{"formula": "monoclinic Ga₂O₃", "case": "tantalum at the gallium position, octahedral Ga position, defect charge +2, N_defect = 1 x 10^20 cm^-3, carrier scattering of phonons omitted", "xc": "PBEsol (partly with r2SCAN force constants) + T-matrix and Boltzmann transport", "remark": "the same calculation in r2SCAN missed its lab check on dopants that give free carriers", "average inverse relaxation time for phonon-defect scattering at 1.5 THz (mass term only) [ns⁻¹]": 2.0, "average inverse relaxation time for phonon-defect scattering at 2 THz (mass term only) [ns⁻¹]": 12, "average inverse relaxation time for phonon-defect scattering at 3 THz (mass term only) [ns⁻¹]": 73, "average inverse relaxation time for phonon-defect scattering at 4 THz (mass term only) [ns⁻¹]": 48, "average inverse relaxation time for phonon-defect scattering at 6 THz (mass term only) [ns⁻¹]": 22}
{"formula": "4H-SiC", "sg": "P63mc", "case": "Fe on C's site, 4H polytype, quasi-cubic (k) C site, neutral, Fe relaxed off the site, like an interstitial beside a vacancy, 1e20 defects/cm³", "xc": "r2SCAN + T-matrix and Boltzmann transport", "remark": "this method missed its lab check", "average inverse relaxation time for phonon-defect scattering at 2 THz (mass term only) [ns⁻¹]": 0.19, "average inverse relaxation time for phonon-defect scattering at 3 THz (mass term only) [ns⁻¹]": 1.1, "average inverse relaxation time for phonon-defect scattering at 4 THz (mass term only) [ns⁻¹]": 4.7, "average inverse relaxation time for phonon-defect scattering at 6 THz (mass term only) [ns⁻¹]": 61, "average inverse relaxation time for phonon-defect scattering at 8 THz (mass term only) [ns⁻¹]": 120, "average inverse relaxation time for phonon-defect scattering at 12 THz (mass term only) [ns⁻¹]": 50}
{"formula": "rhombohedral GaInZnO₄", "sg": "No. 160", "case": "lanthanum at the zinc position, ordered model, q = +1, n_def = 1×10²⁰ cm⁻³, without phonon-carrier scattering", "xc": "HSE06 (partly with r2SCAN force constants) + T-matrix and Boltzmann transport", "remark": "the same calculation in r2SCAN missed its lab check on dopants that give free carriers; the real, disordered material conducts heat much less well", "average inverse relaxation time for phonon-defect scattering at 0.5 THz (mass term only) [ns⁻¹]": 0.0063, "average inverse relaxation time for phonon-defect scattering at 1 THz (mass term only) [ns⁻¹]": 0.12, "average inverse relaxation time for phonon-defect scattering at 1.5 THz (mass term only) [ns⁻¹]": 0.84, "average inverse relaxation time for phonon-defect scattering at 2 THz (mass term only) [ns⁻¹]": 5.5, "average inverse relaxation time for phonon-defect scattering at 3 THz (mass term only) [ns⁻¹]": 35, "average inverse relaxation time for phonon-defect scattering at 4 THz (mass term only) [ns⁻¹]": 45}
{"formula": "corundum (Al₂O₃)", "case": "carbon at the aluminum position, off-centre C configuration, q = +1, n_def = 1 × 10^20 cm^-3, phonon–electron scattering omitted", "xc": "HSE06 (partly with r2SCAN force constants) + T-matrix and Boltzmann transport", "remark": "the same calculation in r2SCAN missed its lab check on dopants that give free carriers", "average inverse relaxation time for phonon-defect scattering at 2 THz (mass term only) [ns⁻¹]": 0.022, "average inverse relaxation time for phonon-defect scattering at 3 THz (mass term only) [ns⁻¹]": 0.11, "average inverse relaxation time for phonon-defect scattering at 4 THz (mass term only) [ns⁻¹]": 0.37, "average inverse relaxation time for phonon-defect scattering at 6 THz (mass term only) [ns⁻¹]": 2.2, "average inverse relaxation time for phonon-defect scattering at 8 THz (mass term only) [ns⁻¹]": 11, "average inverse relaxation time for phonon-defect scattering at 12 THz (mass term only) [ns⁻¹]": 18}
{"formula": "c-BN", "case": "hydrogen at the nitrogen position, charge state -2, off-site H (interstitial–vacancy-like), free-carrier scattering neglected, defect concentration 1×10²⁰ cm⁻³", "xc": "PBEsol (partly with r2SCAN force constants) + T-matrix and Boltzmann transport", "remark": "the same calculation in r2SCAN missed its lab check on dopants that give free carriers; from a small supercell, whose images affect the defect strongly; rough, as a distortion around the defect is nearly unstable", "average inverse relaxation time for phonon-defect scattering at 3 THz (mass term only) [ns⁻¹]": 0.024, "average inverse relaxation time for phonon-defect scattering at 4 THz (mass term only) [ns⁻¹]": 0.074, "average inverse relaxation time for phonon-defect scattering at 6 THz (mass term only) [ns⁻¹]": 0.36, "average inverse relaxation time for phonon-defect scattering at 8 THz (mass term only) [ns⁻¹]": 1.1, "average inverse relaxation time for phonon-defect scattering at 12 THz (mass term only) [ns⁻¹]": 4.9, "average inverse relaxation time for phonon-defect scattering at 16 THz (mass term only) [ns⁻¹]": 18}
{"formula": "diamond cubic Si", "sg": "Fd-3m", "case": "Sn on Si's site, neutral, 1e20 defects/cm³", "xc": "HSE06 (partly with r2SCAN force constants) + T-matrix and Boltzmann transport", "remark": "the same calculation in r2SCAN missed its lab check", "average inverse relaxation time for phonon-defect scattering at 1 THz (mass term only) [ns⁻¹]": 0.32, "average inverse relaxation time for phonon-defect scattering at 1.5 THz (mass term only) [ns⁻¹]": 2.2, "average inverse relaxation time for phonon-defect scattering at 2 THz (mass term only) [ns⁻¹]": 12, "average inverse relaxation time for phonon-defect scattering at 3 THz (mass term only) [ns⁻¹]": 310, "average inverse relaxation time for phonon-defect scattering at 4 THz (mass term only) [ns⁻¹]": 89, "average inverse relaxation time for phonon-defect scattering at 6 THz (mass term only) [ns⁻¹]": 60}
{"formula": "GaAs", "case": "hydrogen at the arsenic position, charge state -2, off-site H (interstitial–vacancy-like), free-carrier scattering neglected, defect concentration 1×10²⁰ cm⁻³", "xc": "PBEsol (partly with r2SCAN force constants) + T-matrix and Boltzmann transport", "remark": "the same calculation in r2SCAN missed its lab check on dopants that give free carriers; from a small supercell, whose images affect the defect strongly; rough, as an atom is too loosely held to be harmonic; rough, as it relaxed to another structure than r2SCAN's; that move may be an artifact of one k-point; rough, as its distortion may be an artifact of one k-point", "average inverse relaxation time for phonon-defect scattering at 0.5 THz (mass term only) [ns⁻¹]": 0.015, "average inverse relaxation time for phonon-defect scattering at 1 THz (mass term only) [ns⁻¹]": 0.25, "average inverse relaxation time for phonon-defect scattering at 1.5 THz (mass term only) [ns⁻¹]": 1.5, "average inverse relaxation time for phonon-defect scattering at 2 THz (mass term only) [ns⁻¹]": 7.2, "average inverse relaxation time for phonon-defect scattering at 3 THz (mass term only) [ns⁻¹]": 32, "average inverse relaxation time for phonon-defect scattering at 4 THz (mass term only) [ns⁻¹]": 10}
{"formula": "zinc-blende GeSi", "case": "ruthenium at the germanium position, ordered structure, neutral charge state, defect concentration 1×10²⁰ cm⁻³", "xc": "HSE06 (partly with r2SCAN force constants) + T-matrix and Boltzmann transport", "remark": "the same calculation in r2SCAN missed its lab check; from a small supercell, whose images affect the defect strongly; the real, disordered material conducts heat much less well", "average inverse relaxation time for phonon-defect scattering at 0.5 THz (mass term only) [ns⁻¹]": 0.0015, "average inverse relaxation time for phonon-defect scattering at 1 THz (mass term only) [ns⁻¹]": 0.027, "average inverse relaxation time for phonon-defect scattering at 1.5 THz (mass term only) [ns⁻¹]": 0.17, "average inverse relaxation time for phonon-defect scattering at 2 THz (mass term only) [ns⁻¹]": 0.91, "average inverse relaxation time for phonon-defect scattering at 3 THz (mass term only) [ns⁻¹]": 14, "average inverse relaxation time for phonon-defect scattering at 4 THz (mass term only) [ns⁻¹]": 9.3}
{"formula": "InP", "case": "manganese at the indium position, defect density 1e20 cm-3, -1 charge state, 5 unpaired spins, electron-phonon scattering not included", "xc": "r2SCAN + T-matrix and Boltzmann transport", "remark": "this method missed its lab check on dopants that give free carriers; leaves out scattering by the defect's spin or reorientation; the change in the bonds probably reaches beyond the atoms calculated", "average inverse relaxation time for phonon-defect scattering at 0.5 THz (mass term only) [ns⁻¹]": 0.014, "average inverse relaxation time for phonon-defect scattering at 1 THz (mass term only) [ns⁻¹]": 0.27, "average inverse relaxation time for phonon-defect scattering at 1.5 THz (mass term only) [ns⁻¹]": 2.1, "average inverse relaxation time for phonon-defect scattering at 2 THz (mass term only) [ns⁻¹]": 13, "average inverse relaxation time for phonon-defect scattering at 3 THz (mass term only) [ns⁻¹]": 59}
{"formula": "wurtzite GaN", "sg": "P63mc", "case": "Cu on Ga's site, charge -1, 1 unpaired electron, no free-carrier scattering, 1e20 defects/cm³", "xc": "r2SCAN + T-matrix and Boltzmann transport", "remark": "this method missed its lab check on dopants that give free carriers; leaves out scattering by the defect's spin or reorientation", "average inverse relaxation time for phonon-defect scattering at 1 THz (mass term only) [ns⁻¹]": 0.00036, "average inverse relaxation time for phonon-defect scattering at 1.5 THz (mass term only) [ns⁻¹]": 0.0019, "average inverse relaxation time for phonon-defect scattering at 2 THz (mass term only) [ns⁻¹]": 0.0062, "average inverse relaxation time for phonon-defect scattering at 3 THz (mass term only) [ns⁻¹]": 0.038, "average inverse relaxation time for phonon-defect scattering at 4 THz (mass term only) [ns⁻¹]": 0.21, "average inverse relaxation time for phonon-defect scattering at 6 THz (mass term only) [ns⁻¹]": 1.2}
{"formula": "AlAs", "case": "phosphorus at the aluminum position, uncharged defects, concentration 1×10^20 cm^-3", "xc": "HSE06 (partly with r2SCAN force constants) + T-matrix and Boltzmann transport", "remark": "the same calculation in r2SCAN missed its lab check; from a small supercell, whose images affect the defect strongly; the force constants are rough", "average inverse relaxation time for phonon-defect scattering at 0.5 THz (mass term only) [ns⁻¹]": 4.5e-05, "average inverse relaxation time for phonon-defect scattering at 1 THz (mass term only) [ns⁻¹]": 0.00081, "average inverse relaxation time for phonon-defect scattering at 1.5 THz (mass term only) [ns⁻¹]": 0.0051, "average inverse relaxation time for phonon-defect scattering at 2 THz (mass term only) [ns⁻¹]": 0.024, "average inverse relaxation time for phonon-defect scattering at 3 THz (mass term only) [ns⁻¹]": 0.26, "average inverse relaxation time for phonon-defect scattering at 4 THz (mass term only) [ns⁻¹]": 0.22}
{"formula": "AlN", "case": "calcium at the aluminum position, -1 charge state, 1 × 10²⁰ defects per cm³, excluding phonon scattering by free carriers", "xc": "r2SCAN + T-matrix and Boltzmann transport", "remark": "this method missed its lab check on dopants that give free carriers", "average inverse relaxation time for phonon-defect scattering at 2 THz (mass term only) [ns⁻¹]": 0.028, "average inverse relaxation time for phonon-defect scattering at 3 THz (mass term only) [ns⁻¹]": 0.16, "average inverse relaxation time for phonon-defect scattering at 4 THz (mass term only) [ns⁻¹]": 0.58, "average inverse relaxation time for phonon-defect scattering at 6 THz (mass term only) [ns⁻¹]": 5.8, "average inverse relaxation time for phonon-defect scattering at 8 THz (mass term only) [ns⁻¹]": 23, "average inverse relaxation time for phonon-defect scattering at 12 THz (mass term only) [ns⁻¹]": 19}
{"formula": "wurtzite ZnO", "sg": "P63mc", "case": "Na on Zn's site, charge -1, no free-carrier scattering, 1e20 defects/cm³", "xc": "PBEsol (partly with r2SCAN force constants) + T-matrix and Boltzmann transport", "remark": "the same calculation in r2SCAN missed its lab check on dopants that give free carriers", "average inverse relaxation time for phonon-defect scattering at 1.5 THz (mass term only) [ns⁻¹]": 0.36, "average inverse relaxation time for phonon-defect scattering at 2 THz (mass term only) [ns⁻¹]": 1.1, "average inverse relaxation time for phonon-defect scattering at 3 THz (mass term only) [ns⁻¹]": 10, "average inverse relaxation time for phonon-defect scattering at 4 THz (mass term only) [ns⁻¹]": 28}
{"formula": "bixbyite In2O3", "sg": "Ia-3", "case": "Ga on In's site, S6-symmetric In site, charge +2, no free-carrier scattering, 1e20 defects/cm³", "xc": "PBEsol (partly with r2SCAN force constants) + T-matrix and Boltzmann transport", "remark": "the same calculation in r2SCAN missed its lab check on dopants that give free carriers; rough, as an atom is too loosely held to be harmonic", "average inverse relaxation time for phonon-defect scattering at 0.5 THz (mass term only) [ns⁻¹]": 0.0026, "average inverse relaxation time for phonon-defect scattering at 1 THz (mass term only) [ns⁻¹]": 0.041, "average inverse relaxation time for phonon-defect scattering at 1.5 THz (mass term only) [ns⁻¹]": 0.21, "average inverse relaxation time for phonon-defect scattering at 2 THz (mass term only) [ns⁻¹]": 0.76, "average inverse relaxation time for phonon-defect scattering at 3 THz (mass term only) [ns⁻¹]": 8.2, "average inverse relaxation time for phonon-defect scattering at 4 THz (mass term only) [ns⁻¹]": 16}
{"formula": "MgO", "sg": "Fm-3m", "case": "Nb on Mg's site, neutral, 3 unpaired electrons, 1e20 defects/cm³", "xc": "HSE06 (partly with r2SCAN force constants) + T-matrix and Boltzmann transport", "remark": "the same calculation in r2SCAN missed its lab check; leaves out scattering by the defect's spin or reorientation", "average inverse relaxation time for phonon-defect scattering at 2 THz (mass term only) [ns⁻¹]": 1.0, "average inverse relaxation time for phonon-defect scattering at 3 THz (mass term only) [ns⁻¹]": 9.8, "average inverse relaxation time for phonon-defect scattering at 4 THz (mass term only) [ns⁻¹]": 100, "average inverse relaxation time for phonon-defect scattering at 6 THz (mass term only) [ns⁻¹]": 100, "average inverse relaxation time for phonon-defect scattering at 8 THz (mass term only) [ns⁻¹]": 31, "average inverse relaxation time for phonon-defect scattering at 12 THz (mass term only) [ns⁻¹]": 20}
{"formula": "cubic diamond (C)", "case": "substitutional nitrogen impurity, +1 charge state, 1 × 10²⁰ defects per cm³, excluding phonon scattering by free carriers", "xc": "PBEsol (partly with r2SCAN force constants) + T-matrix and Boltzmann transport", "remark": "the same calculation in r2SCAN missed its lab check on dopants that give free carriers", "average inverse relaxation time for phonon-defect scattering at 4 THz (mass term only) [ns⁻¹]": 0.0013, "average inverse relaxation time for phonon-defect scattering at 6 THz (mass term only) [ns⁻¹]": 0.0067, "average inverse relaxation time for phonon-defect scattering at 8 THz (mass term only) [ns⁻¹]": 0.023, "average inverse relaxation time for phonon-defect scattering at 12 THz (mass term only) [ns⁻¹]": 0.16, "average inverse relaxation time for phonon-defect scattering at 16 THz (mass term only) [ns⁻¹]": 0.94, "average inverse relaxation time for phonon-defect scattering at 24 THz (mass term only) [ns⁻¹]": 2.6}